Simulation summary

1. C24H22N8O8Zn (P-1): r2SCAN+rVV10 average Bader volume per Zn atom 9.1 Å3, average Bader volume per C atom 10.0 Å3, average Bader volume per O atom 15.6 Å3, average Bader volume per N atom 11.9 Å3, average Bader volume per H atom 5.1 Å3
2. cubic Am2Ta2O7 (Fd-3m): DFT-r2SCAN average Bader volume per Am atom 19.4 Å3, average Bader volume per Ta atom 9.4 Å3, average Bader volume per O atom 13.2 Å3
3. monoclinic La2C2S (C2/c): DFT-r2SCAN average Bader volume per La atom 21.7 Å3, average Bader volume per C atom 15.6 Å3, average Bader volume per S atom 29.5 Å3
4. monoclinic Sr3Al2Ge4 (C2/m): DFT-r2SCAN average Bader volume per Sr atom 20.1 Å3, average Bader volume per Al atom 10.9 Å3, average Bader volume per Ge atom 34.8 Å3
5. Y6Ru2Cu (Immm): DFT-r2SCAN average Bader volume per Y atom 21.0 Å3, average Bader volume per Ru atom 32.4 Å3, average Bader volume per Cu atom 34.1 Å3
6. hexagonal ZrCoSn (P-62m): DFT-r2SCAN average Bader volume per Zr atom 14.8 Å3, average Bader volume per Co atom 16.9 Å3, average Bader volume per Sn atom 21.2 Å3
7. tetragonal Ca2Sc4Bi3O2 (I4/mmm): DFT-r2SCAN average Bader volume per Ca atom 14.5 Å3, average Bader volume per Sc atom 12.2 Å3, average Bader volume per Bi atom 45.5 Å3, average Bader volume per O atom 15.1 Å3
8. Cs2TaSI5 (I4mm): r2SCAN+rVV10 average Bader volume per Cs atom 38.9 Å3, average Bader volume per Ta atom 14.0 Å3, average Bader volume per S atom 37.2 Å3, average Bader volume per I atom 46.8 Å3
9. trigonal TlAgMn2Br8 (P-3): r2SCAN+U+rVV10 average Bader volume per Tl atom 34.1 Å3, average Bader volume per Ag atom 16.6 Å3, average Bader volume per Mn atom 14.3 Å3, average Bader volume per Br atom 34.3 Å3
10. monoclinic Mg5Ir4Sn (C2/m): DFT-r2SCAN average Bader volume per Mg atom 5.3 Å3, average Bader volume per Ir atom 28.5 Å3, average Bader volume per Sn atom 17.9 Å3
11. Fe2Pt5 (C2/c): DFT-r2SCAN average Bader volume per Fe atom 9.6 Å3, average Bader volume per Pt atom 16.7 Å3
12. Ni2IrPt3 (Cmmm): DFT-r2SCAN average Bader volume per Ni atom 9.9 Å3, average Bader volume per Ir atom 14.9 Å3, average Bader volume per Pt atom 15.8 Å3